Calculated properties

bare monoclinic HfO2(-111), surface Hf atom (bonded to 6 O and H; 1.4 Å below the adsorbate-free surface's top heavy atom) beside intact adsorbed SiHMe3, coverage 0.76 per nm² by PBEsol ΔSCF on r²SCAN+rVV10 geometries (remark: its lab check passed, but had no case like this; its calibration, in a metal, may not carry over; less sure for a transition metal in a compound) → core-level Hf 4f7/2 binding energy (from the vacuum level of the adsorbate-free surface, calibrated to one measured line) 21.27 eV
Ru(acac)3 adsorbed on Ru(0001) precovered with 15.7 Zn per nm², 1.59 nm² cell, acac: acetylacetonate by optB88-vdW//rev-vdW-DF2 (remark: the same calculation in rev-vdW-DF2 missed its lab check on clean surfaces) → adsorption energy (negative if bound) -0.76 eV
bare Pt(111), intact adsorbed aniline, coverage 0.94 per nm² by r²SCAN on r²SCAN+rVV10 geometries → work function with the adsorbate 4.24 eV
clean wurtzite ZnO(10-10) slab, ordered monolayer of the sulfonic acid C18H38O3S (R-SO3H → RSO3* + H*, R = octadecyl, H* on a surface anion), molecules packed at 2.98 per nm², 1 to a cell by rev-vdW-DF2 (remark: this kind of calculation missed its lab check) → monolayer thickness (from the uncoated surface's top atom to the molecules', not counting H) 15.9 Å
anatase TiO2 (space group I41/amd), Cr on Ti's site, charge +1, spin 1/2, about Cs symmetry, nucleus: Ti with 6 O at 1.87 to 2.02 Å, 3.0 Å from the atom with the most spin, mean of 2 alike by r²SCAN on HSE06 geometries (remark: not checked against measurements) → quadrupole coupling eQVzz/h of ⁴⁷Ti 10.9 MHz
SiH3N(CH3)2 on Mo3Si(110) with Si termination and an Mo precoverage of 17.7 per nm², periodic surface cell of 1.35 square nanometres by rev-vdW-DF2 (remark: this method missed its lab check on clean surfaces; it may split as it lands) → adsorption energy (negative if bound) -3.51 eV, change in adsorption energy from the clean surface (positive if weaker) -1.25 eV
clean Ir(111) surface, band of the symmetric C-H stretch of CH3 bonded to Ir (one mode per cell) at the reacting site after the step GaMe3 → GaMe2* + Me*, slab model with a cell area of 1.0 nm² by PBEsol (remark: not checked against measurements; the product may have lower forms) → infrared intensity (per cell, field normal to the surface) 2.1 km/mol
amorphous In-Ga-Zn-O (In:Ga:Zn = 2:1:3), Ga atom (bonded to 4 O; 3.68 Å from the defect) at interstitial H (charge +1; as a hydroxyl; nearest metals In at 2.5 Å, In at 2.7 Å, In at 2.8 Å, Zn at 2.9 Å and Zn at 3.1 Å) by r2SCAN (remark: such values missed their lab check; a learned potential made the glass; the sign means little, as η is near 1) → quadrupole coupling C_Q of ⁷¹Ga 11.6 MHz, field-gradient asymmetry η 1
cluster of 3 Re atoms on Mo(110), energetically best arrangement flat on the substrate by r²SCAN+rVV10 → shortest Re-Re distance within the cluster 2.53 Å, shortest distance to a surface Mo atom 2.37 Å, net Bader charge on the cluster -1.26 e, net Hirshfeld spin moment on the cluster 0.0 μB, adhesion energy against the free cluster frozen in this shape (positive if bound) 15.44 eV
amorphous Si3N4 bearing NH2 and NH, reconstructed and then loaded with 0.9 HCl per square nanometre, recoil ejection of SiCl from the surface, center-of-mass impulse on SiCl along the outward normal, with its Si atom 2.31 Å below the highest atom and 3 Si-N bonds to the substrate, cell area 1.16 nm², T = 0 K by r2SCAN (remark: a learned potential made the glass) → mean length of its Si-N bonds to the surface (before the kick) 1.72 Å, Si-Cl bond length within the group (before the kick) 2.08 Å, total Bader charge of the group (before the kick) 2.24 e, Bader charge of the kicked Si (before the kick) 3.03 e, mean Bader charge of the N bonded to it (before the kick) -2.11 e
w-aluminum nitride, zirconium–vacancy complex (Zr(Al)–Va(Al)), charge 0, spin 1, about Cs symmetry, nucleus: Al with 4 N at 1.87 to 1.89 Å, 1.87 Å from the atom with the most spin, mean of 2 alike, the lower in isotropic coupling's size of 2 such by HSE06 (remark: the isotropic part lacks core polarization) → isotropic ²⁷Al hyperfine coupling a -14.7 MHz, axial ²⁷Al hyperfine coupling b (A∥ = a + 2b) 0.61 MHz
(100)-oriented Si0.5Ge0.5 with a 2×1 surface whose dimer atoms each carry one Cl, etch step (*Ge)GeCl3 + HCl(g) → *GeH + GeCl4(g) (HCl breaking the last Ge-Ge back bond; once the site has reacted with 2 Cl2), starting coordination of the Ge site: 3 Cl at 2.17, 2.17, 2.18 Å + 1 Ge at 2.57 Å, scissile bond 2.57 Å, A_cell = 1.22 nm² by HSE06-D3(BJ)//r²SCAN+rVV10 with a ωB97M-V cluster correction (remark: not checked against measurements; includes the strain of a crowded layer; one random arrangement of the alloy) → adsorption energy before reaction (negative if bound) -0.20 eV
cubic niobium nitride (space group Fm-3m, cubic), constant hydrostatic P = 4 GPa, tension ∥ [100], other σij relaxed, σ and ε referenced to the state under P alone by PBEsol (remark: in r2SCAN the structure is unstable, or nearly so, even before it's strained) → true tensile stress (at 15% tensile strain) 34.4 GPa, true tensile stress (at 17.5% tensile strain) 33.7 GPa
alpha-alumina, aluminum-site gold (Au(Al)), net magnetization 0 μB (q = +2), 1 μB (q = +1) by r²SCAN + one-dimensional multiphonon theory with HSE06 coupling (remark: the carrier changes its orbital on the way; such values missed their lab check badly, and real capture can be far faster) → direct multiphonon capture cross-section at 300 K (hole capture at charge +1) 8.2e-21 cm²
an O vacancy with added 2 H near the interface of amorphous HfO2 on amorphous SiO2, 5.5 Å into the amorphous SiO2 from interface 1 by HISS (remark: one site in one model; not checked against measurements) → binding energy (positive if bound) relative to 2 free H atoms (charge +1 before and after) 4.12 eV, binding energy (positive if bound) relative to 2 free H atoms (charge 0 before and after) 4.42 eV, binding energy (positive if bound) relative to 2 free H atoms (Fermi level at the CBM of amorphous HfO2) 4.42 eV
tungsten (space group Im-3m, cubic), periodically ordered alloy containing 1 Pb_W per 16 W lattice sites, charge-neutral W15Pb cell with Pm-3m symmetry, uniaxial tensile loading along [100], all other stress components relaxed to zero by r2SCAN → distance between the W-W neighbours that the load stretches most (at 12.5% tensile strain) 3.756 Å, distance between the W-W neighbours that the load stretches most (at 15% tensile strain) 3.857 Å, distance between the W-W neighbours that the load stretches most (at 17.5% tensile strain) 3.956 Å, distance between the W-W neighbours that the load stretches most (at 18.8% tensile strain) 3.999 Å, distance between the W-W neighbours that the load stretches most (at 20% tensile strain) 4.023 Å